DFT results

CuAuIn₂Te₄ in I4̄ by PBEsol+U (remark: doubtful: it includes the strain energy of another functional's geometry) → formation energy referenced to the I4̄2d phases of AuInTe₂ and CuInTe₂ 1.151 meV atom⁻¹